| Crystal | Symmetry | Functional | Result |
|---|---|---|---|
| LiFeInF₆ | #102 | r²SCAN+U shifted to the HSE06 gap | n_⊥c (λ = 589 nm) 1.51; index of refraction along c at a wavelength of 589 nm 1.54 |
| InRhF₆ | #12 | r²SCAN+rVV10 shifted to the HSE06 gap | n_b(589 nm) 1.61; refractive index at 589 nm in a direction 37° from the a axis 1.68; 589 nm refractive index for polarization 50° off the c-axis 1.75 |
| C₁₃H₁₄BrNO | #2 | r²SCAN+rVV10 shifted to the HSE06 gap | refractive index n for 589 nm light polarised nearly perpendicular to (010) 1.59; refractive index at 589 nm in a direction 31° from the a axis 1.83; 589 nm refractive index for polarization 21° off the c-axis 2.15 |
| C₁₂H₃₂O₂₂Yb₂ | #2 | r²SCAN+rVV10 shifted to the HSE06 gap | refractive index at 589 nm in a direction 20° from the a axis 1.51; 589 nm refractive index for polarization 41° off the c-axis 1.52; n(589 nm) at 46° from the b axis 1.54 |